Ti(CH2)(CH3)* → Ti(CH3)* + CH2* on Si-terminated C54-TiSi2(111) | harmonic transition-state theory on RPBE//rev-vdW-DF2 | log10(k_f/s⁻¹) at 200 °C: 8.7 | log10(k_f/s⁻¹) at 300 °C: 9.6 | log10(k_f/s⁻¹) at 400 °C: 10.2 | lg(k_rev/s⁻¹) at 300 °C, site-normalised, unit coverages: 7.8
the reaction CNC(CH3)(O)NC* → CH3C(O)NC* + CN* on Ni(111) | harmonic transition-state theory on RPBE//rev-vdW-DF2 | log10(k_f/s⁻¹) at 200 °C: 13.0 | log10(k_f/s⁻¹) at 300 °C: 13.1 | log10(k_f/s⁻¹) at 400 °C: 13.1 | lg(k_rev/s⁻¹) at 300 °C, site-normalised, unit coverages: 4.6
C5H5* → cyclo[CCHCHCHCH]* + H* on Al/Co-terminated CoAl(110) | harmonic transition-state theory on r²SCAN+rVV10//rev-vdW-DF2 (remark: the same calculation in rev-vdW-DF2 missed its lab check on barriers; the slab's lower magnetic state isn't used) | log10(k_f/s⁻¹) at 200 °C: 5.7 | log10(k_f/s⁻¹) at 300 °C: 7.1 | log10(k_f/s⁻¹) at 400 °C: 8.1 | lg(k_rev/s⁻¹) at 300 °C, site-normalised, unit coverages: 8.1
the reaction CH2C* + O* → CHC* + OH* on Rh(211) | harmonic transition-state theory on r²SCAN+rVV10//rev-vdW-DF2 (remark: the same calculation in rev-vdW-DF2 missed its lab check on barriers; the slab's lower magnetic state isn't used) | base-10 logarithm of the per-site forward rate constant in s⁻¹ at 200 °C and unit coverages: 0.5 | base-10 logarithm of the per-site forward rate constant in s⁻¹ at 300 °C and unit coverages: 2.7 | base-10 logarithm of the per-site forward rate constant in s⁻¹ at 400 °C and unit coverages: 4.2 | lg(k_rev/s⁻¹) at 300 °C, site-normalised, unit coverages: -3.5
reaction Ru(CH3CH)Cp(CO)2* → RuCp(CO)2* + CH3CH* on Ru(0001) | harmonic transition-state theory on optB88-vdW//rev-vdW-DF2 (remark: the same calculation in rev-vdW-DF2 missed its lab check on barriers; the barrier may be too low, as DFT didn't follow the whole path) | log10(k_f/s⁻¹) at 200 °C: 12.4 | log10(k_f/s⁻¹) at 300 °C: 12.5 | log10(k_f/s⁻¹) at 400 °C: 12.6 | lg(k_rev/s⁻¹) at 300 °C, site-normalised, unit coverages: 2.9
the reaction CH2CCH* → CHCCH* + H* on Si-terminated TaSi2(10-12) | harmonic transition-state theory on rev-vdW-DF2 (remark: this method missed its lab check on barriers; the surface itself rearranges) | log10(k_f/s⁻¹) at 200 °C: 6.3 | log10(k_f/s⁻¹) at 300 °C: 7.5 | log10(k_f/s⁻¹) at 400 °C: 8.4 | lg(k_rev/s⁻¹) at 300 °C, site-normalised, unit coverages: 5.6
Al(CH3)3Cl* → Al(CH3)2Cl* + CH3* on Al-terminated RuAl(100) | harmonic transition-state theory on optB88-vdW//rev-vdW-DF2 (remark: the same calculation in rev-vdW-DF2 missed its lab check on barriers; an adsorbate has partly split; only an estimate, as no saddle converged) | log10(k_f/s⁻¹) at 200 °C: 9.4 | log10(k_f/s⁻¹) at 300 °C: 10.1 | log10(k_f/s⁻¹) at 400 °C: 10.5
loss of one Cl atom from adsorbed SiH3Cl to the W(110) surface, leaving SiH3* and Cl* | harmonic transition-state theory on rev-vdW-DF2 (remark: this method missed its lab check on barriers; it probably has a faster way to split; only an estimate, as no saddle converged) | log10(k_f/s⁻¹) at 200 °C: 10.6 | log10(k_f/s⁻¹) at 300 °C: 11.1 | log10(k_f/s⁻¹) at 400 °C: 11.4 | lg(k_rev/s⁻¹) at 300 °C, site-normalised, unit coverages: 4.4 | log₁₀ of the surface reaction probability per collision from the gas phase at 300 °C: 0.0